Simulation summary

Compound, Symmetry, System, Theory, Remark, Result
K2NaIrCl6, "I4/m, tetragonal", -, HSE, -, theoretical widest gap near the Fermi level 3.285 eV; theoretical gap between filled and empty levels 3.285 eV
LaRh2Si2N, I4/mmm, "O substituting for N, 1 in 5", r²SCAN, -, substitution energy -1.93 eV
SrHgPb, P63mc, "(11-20) surface, 10.0 Å film", mBEEF, -, electron affinity 3.40 eV
TaPd2Zn, "P4/mmm, tetragonal", "(110) facet, 4.0 Å thin film", HSE, doubtful: it includes the strain energy of another functional's geometry, surface energy 1.93 J/m2